Compound, Case, Theory, Remark, E_VBM − E_vac for the upper half of the slab [eV], CBM of the slab's upper half vs. vacuum [eV]
"GaN(10-10), with one F on each top Ga and one H on each top N", 0.99 nm² cell, HSE06//r²SCAN+rVV10, -, -8.68, -4.83
"rearranged form of fluorinated α-Al2O3(1-102), with terminal F and bridging F, after adsorbing 3.3 HF per nm²", 1.22 nm² slab cell, HSE06//r²SCAN+rVV10, "a rebuilt layer, which a real surface needn't reach", -10.05, -2.41
"initially bare α-quartz SiO2(0001), closed by siloxane bridges, after replacing 4.9 O per nm² by 2 Cl each", 1.44 nm² cell, HSE06//r²SCAN+rVV10, "a rebuilt layer, which a real surface needn't reach", -9.02, -1.43
21.7 O per nm² adsorbed on fully H-capped Ge(111) (one H on every topmost Ge), 1.25 nm² slab cell, HSE06//r²SCAN+rVV10, "a rebuilt layer, which a real surface needn't reach; r2SCAN+rVV10 missed its lab check on level shifts", -6.59, -4.97